With r²SCAN+rVV10, we obtain for InLa$_2$Sb$_4$ in P$\bar{4}$m2 a DOS at the Fermi level (SOC included) of 0.26 per eV per atom. Calculations on AlCu$_2$Pt$_6$ in P4$_2$/mnm with r2SCAN yield a DOS at the Fermi level (SOC included) of 0.51 per eV per atom and a cohesive energy including spin-orbit coupling of 5.09 eV per atom. With r2SCAN, we obtain for Pt$_2$RhCr in P4/mmm a DOS at the Fermi level (SOC included) of 1.12 per eV per atom and a cohesive energy including spin-orbit coupling of 5.04 eV per atom. Calculations on AcCeB$_{12}$ in P4/mmm with r2SCAN yield a DOS at the Fermi level (SOC included) of 0.18 per eV per atom. Calculations on SnCu$_3$F$_8$ in C222 with r2SCAN yield a DOS at the Fermi level (SOC included) of 0.53 per eV per atom. With r²SCAN+rVV10, we obtain for Au$_2$La$_3$Sb$_3$ in P6$_3$/mmc a DOS at the Fermi level (SOC included) of 0.07 per eV per atom. Calculations on CuPd5Te8 in F-43m with r²SCAN+rVV10 yield a DOS at the Fermi level (SOC included) of 0.58 per eV per atom. Calculations on Al$_3$PtSc$_3$Ge$_2$ in P$\bar{6}$2m with r2SCAN yield a DOS at the Fermi level (SOC included) of 0.44 per eV per atom. Calculations on Rh$_6$SrGeSb$_3$ in P$\bar{6}$m2 with r2SCAN yield a DOS at the Fermi level (SOC included) of 0.44 per eV per atom. With r2SCAN, we obtain for PtNi$_5$Fe$_6$ in Cmmm a DOS at the Fermi level (SOC included) of 0.63 per eV per atom and a cohesive energy including spin-orbit coupling of 4.78 eV per atom. With r2SCAN, we obtain for Sc3Mg3PdPt2 in P-62m a DOS at the Fermi level (SOC included) of 0.85 per eV per atom. With r2SCAN, we obtain for HfFeBC in P4/nmm a DOS at the Fermi level (SOC included) of 0.23 per eV per atom and a cohesive energy including spin-orbit coupling of 6.68 eV per atom. With r²SCAN+rVV10, we obtain for YSr$_4$Te$_5$ in I4/m a DOS at the Fermi level (SOC included) of 0.30 per eV per atom. Calculations on Pd$_2$IrSc$_8$ in C2/m with r2SCAN yield a DOS at the Fermi level (SOC included) of 0.79 per eV per atom. Calculations on FeCrSb$_4$ in P2/m with r2SCAN yield a DOS at the Fermi level (SOC included) of 0.53 per eV per atom. Calculations on Pt$_2$CaSb$_2$ in P2$_1$/m with r2SCAN yield a DOS at the Fermi level (SOC included) of 0.37 per eV per atom. Calculations on NaCu2SnF8 in Cmmm with r²SCAN+U yield a DOS at the Fermi level (SOC included) of 0.32 per eV per atom. With r2SCAN, we obtain for NiCo$_2$Hf$_2$ in Immm a DOS at the Fermi level (SOC included) of 0.73 per eV per atom and a cohesive energy including spin-orbit coupling of 5.43 eV per atom. Calculations on SnCuLi$_2$ in F$\bar{4}$3m with r2SCAN yield a DOS at the Fermi level (SOC included) of 0.25 per eV per atom. Calculations on Au4SiBi in Cmcm with r2SCAN yield a DOS at the Fermi level (SOC included) of 0.36 per eV per atom. With r2SCAN, we obtain for PtNi in Cmmm a DOS at the Fermi level (SOC included) of 1.13 per eV per atom and a cohesive energy including spin-orbit coupling of 4.88 eV per atom. Calculations on AlWTi$_2$ in P4/mmm with r2SCAN yield a DOS at the Fermi level (SOC included) of 0.57 per eV per atom and a cohesive energy including spin-orbit coupling of 5.41 eV per atom. Calculations on InAu$_3$Mn in P2$_1$/m with r2SCAN yield a DOS at the Fermi level (SOC included) of 0.32 per eV per atom. With r2SCAN, we obtain for Sn$_4$InNi$_3$La$_2$ in P$\bar{4}$m2 a DOS at the Fermi level (SOC included) of 0.43 per eV per atom.